DFT results

Task: estimate the r2SCAN on r2SCAN+rVV10 geometries result for a surface Hf atom (bonded to 4 F and 4 O; 2.2 Å below the adsorbate-free surface's top heavy atom) beside intact adsorbed acetic acid on fluorinated monoclinic HfO2(-111), with 18.3 F per nm² (coverage 0.76 per nm²) (remark: the surface is metastable, as it has a lower form; a bond of the surface opens).
Answer: Bader atomic charge q(Hf) in the electronic ground state 2.73 e and final-state Bader charge of Hf, including the core-hole charge 2.92 e